First-principles data

1. Sr3CaSO3 (Amm2): PBEsol (remark: doubtful: the cell and its end members may not have kept one structure) energy of mixing from Sr3CaO4 and Sr3CaS4 in the Cmmm structure 114.5 meV/atom